Calculated properties

Q: What does rev-vdW-DF2 give for interstitial H inside the layer in free-standing monolayer GaS (remark: one charge is never the lowest in HSE06 (negative U); such values missed their lab check)?
A: The (+/0) defect level above the top of the valence band is 1.58 eV, the donor ionization energy (+/0) is 0.85 eV, the CTL (+1/0) w.r.t. vacuum is -4.87 eV, the acceptor ionization energy (0/-) is 1.21 eV, the (0/-) defect level below the bottom of the conduction band is 1.22 eV and the CTL (0/-1) w.r.t. vacuum is -5.23 eV.

Q: What does hybrid DFT (HSE06) give for C_O–Sr_Hf in ZrHfO4 [Pc] (polar orthorhombic phase, Hf and Zr in alternate (001) planes, charge +1, spin 1/2, on the O site with 2 Hf and 2 Zr at a mean 2.19 Å, about C1 symmetry, nucleus: O with 1 C at 1.38 Å, 2 Hf at 2.14 to 2.56 Å and 1 Zr at 2.31 Å, 1.38 Å from the atom with the most spin) (remark: this charge is never the stable one)?
A: The ¹⁷O principal hyperfine coupling constant (smallest in magnitude) is 5.69 MHz, the ¹⁷O HFC principal value A_ii (second largest in magnitude) is 7.25 MHz, the ¹⁷O A-tensor eigenvalue of largest magnitude is -39.6 MHz and the core correction A_1c to the ¹⁷O Fermi-contact hyperfine coupling is 11.0 MHz.

Q: What does hybrid DFT (HSE06) give for In on Si's site next to interstitial Co in diamond cubic Si [Fd-3m] (charge 0, spin 1, about C3v symmetry, nucleus: Si with 3 Si at 2.33 to 2.34 Å, 1 In at 2.59 Å and 1 Co at 2.80 Å, 2.8 Å from the atom with the most spin, mean of 3 alike) (remark: the isotropic part lacks core polarization)?
A: The isotropic hyperfine constant a(²⁹Si) is -15.3 MHz and the ²⁹Si dipolar hyperfine coupling T (A∥ = a_iso + 2T) is -0.78 MHz.

Task: estimate the rev-vdW-DF2 result for the reaction CH3CH2CH2CH2* → CH3CH2CHCH2* + H* on Ir(100).
Answer: breaking C-H bond distance at the TS 1.48 Å, magnitude of the TS imaginary frequency with the slab atoms held fixed 794 cm⁻¹, transition-state net Bader charge of the adsorbate 0.00 e and zero-point vibrational energy correction to the forward reaction barrier -0.10 eV

Q: What does rev-vdW-DF2//r²SCAN+rVV10 give for a neutral Ga atom on Ge's site in unpassivated Ge(111)-2×2 surface with germanium adatoms (1.66 nm² supercell) (remark: r2SCAN+rVV10 missed its lab check; may include the trapping of the dopant's carrier)?
A: The ΔE_seg from atomic layer 6 (top layer = 1) to a substitutional adatom site, negative if favourable is -0.15 eV, the energy change on moving the atom from the sixth atomic layer to a top-layer site that bears an adatom, negative if favourable is 0.04 eV, the ΔE_seg(6→1, 3-fold site), negative = favourable is 0.27 eV, the energy change on moving the atom from the sixth layer to the second layer is 0.41 eV and the E_seg (layer 6 → layer 3), negative if favorable is -0.14 eV.

Q: What does HISS + one-dimensional multiphonon theory with HSE06 coupling give for F_O–Vac_O in α-Al2O3 [R-3c] (M_tot = 1 μ_B at q = 0, M_tot = 0 μ_B at q = -1) (remark: such values missed their lab check badly, and real capture can be far faster)?
A: The direct NMP electron capture cross section, 300 K, charge state 0 is 1.7e-15 cm².

Task: estimate the DFT (r2SCAN) result for a Ti_Ga center in AlGa3P4 [P-43m] (ordered phase of the alloy) (remark: the spin is unsure).
Answer: number of unpaired electrons per defect of charge +1 0.0, number of unpaired electrons per defect of charge 0 1, number of unpaired electrons per defect of charge -1 2, Ti site-projected magnetic moment inside the PAW augmentation sphere, defect charge 0 0.82 Bohr magnetons and Ti site-projected magnetic moment inside the PAW augmentation sphere, defect charge -1 1.38 Bohr magnetons

Task: estimate the HISS result for Zr on Si's site near the interface of orthorhombic Hf0.5Zr0.5O2(100) on amorphous SiO2 (2.0 Å into the amorphous SiO2 from interface 1, at a site bonded to 4 O) (remark: one site in one model; shallow levels aren't counted).
Answer: stable charge across the gap of orthorhombic Hf0.5Zr0.5O2 0.00 e

Task: estimate the hybrid DFT (HSE06) result for Si_Al–Vac_O in rhombohedral AlLaO3 [R-3c] (energetically preferred configuration in each charge state) (remark: rough, as the host's stress is far from linear; the pair may not be bound; the supercell may bias an open shell's anisotropy; not checked against measurements).
Answer: change in defect formation energy at -1.5% volumetric strain under hydrostatic deformation, charge state +2, Fermi level at the VBM -63 meV, change in defect formation energy at +1.5% volumetric strain under hydrostatic deformation, charge state +2, Fermi level at the VBM 52 meV, E_form(ε_biax = +2%) − E_form(ε_biax = 0), (001) plane, q = +2, E_F = E_V 279 meV, strain-induced shift in formation energy for the lowest-energy defect orientation, uniaxial stress along [100], -1% strain, q = +2, E_F = E_VBM 132 meV and strain-induced shift in formation energy for the lowest-energy defect orientation, uniaxial stress along [100], +1% strain, q = +2, E_F = E_VBM 83 meV

Q: What does DFT (PBEsol) give for the band of the wag of NH2 bonded to Hf and N (mixed with the bend of OH bonded to Hf and Si; one mode per cell) at the reacting site after the step O-HfCl3* + N2H4 → O-HfCl2(NHNH2)* + HCl (earlier: HfCl4 binds at O-H and loses Cl as HCl) on low-cristobalite SiO2(101) (single-silanol coverage: 4.9 nm⁻²) (1.6 nm² surface cell) (remark: such values missed their lab check in r2SCAN+rVV10; another conformer than in r2SCAN+rVV10; the product may have lower forms)?
A: The harmonic frequency is 1043 cm⁻¹.

Task: estimate the r²SCAN ΔSCF on r²SCAN+rVV10 geometries result for a surface Ga atom (bonded to 3 N, and to O of the adsorbate; 0.1 Å below the adsorbate-free surface's top heavy atom) beside intact adsorbed Mo(CO)6 on pristine GaN (10-10) facet (adsorption density 1.01 nm⁻²) (remark: its lab check passed, but had no case like this; its calibration, in a metal, may not carry over).
Answer: Ga 2p3/2 BE (vs. E_vac of the adsorbate-free surface, one-point calibration to experiment) 1121.99 eV

Task: estimate the HSE06 ΔSCF on r²SCAN+rVV10 geometries result for a C atom (in C6H18N3Sn; bonded to 3 H and N; C-N 1.45 Å) of the adsorbed product of the step Sn(NMe2)4 → Sn(NMe2)3* + NMe2* on clean monoclinic HfO2(-111) surface (adsorption density 0.76 nm⁻²) (remark: its lab check passed, but had no case like this; the product may have lower forms).
Answer: C 1s BE (vs. E_vac of the adsorbate-free surface, one-point calibration to experiment) 290.70 eV